monoclinic HfO2 in P21/c, Ca on Hf's site next to Sn on Hf's site, charge -1, spin 1/2, about C1 symmetry, nucleus: Hf with 7 O at 1.98 to 2.32 Å, 2.09 Å from the atom with the most spin by HSE06 (remark: this charge is never the stable one; the isotropic part lacks core polarization) → isotropic ¹⁷⁷Hf hyperfine coupling a -24.5 MHz, axial ¹⁷⁷Hf hyperfine coupling b (A∥ = a + 2b) 0.93 MHz